Computed values

Q: What does RPBE//r2SCAN+rVV10 give for fluorinated rutile SnO2(110), with 4.7 terminal F and 4.7 bridging F per nm², after replacing 2.3 O per nm² by 2 F each (1.29 nm² cell) (remark: a rebuilt layer, which a real surface needn't reach; sensitive to the slab's thickness)?
A: The vacuum level offset between the modified and unmodified surfaces (modified minus unmodified), referenced to the bulk-like region of the slab is 0.34 eV.